First-principles data

Calculations on Zn3SeTe2 [P3m1] with PET-MAD-S 1.6 (machine-learned potential) yield a Hill-averaged shear modulus GH of 25.77 GPa, a Young's modulus (Voigt–Reuss–Hill average) of 66.04 GPa, an elastic stiffness c11 of 88.73 GPa, an elastic stiffness c12 of 32.36 GPa, an elastic stiffness c13 of 28.23 GPa and an elastic stiffness c33 of 97.50 GPa.
Calculations on a neutral Li interstitial in WMoSeTe3 [P3m1] (24-atom cell) with HSE06 hybrid DFT yield a calculated largest spacing between adjacent energy levels near the Fermi level of 0.685 eV, a calculated E_gap (HOMO-LUMO) of 0.000 eV, a net spin magnetic moment per cell of 1 Bohr magnetons and a maximum local spin moment of 0.462 Bohr magnetons.